Simulation summary

InPd₃ (space group Pm3̄m, No. 221) / PBEsol / DOS within ~0.2 eV of EF: 0.826 states/eV per atom / average Fermi velocity: 3.512 10⁵ m/s / shear modulus (VRH average): 48.66 GPa / Hill-averaged Young's modulus: 133.5 GPa / single-crystal elastic constant C11: 205.4 GPa / single-crystal elastic constant C12: 156.8 GPa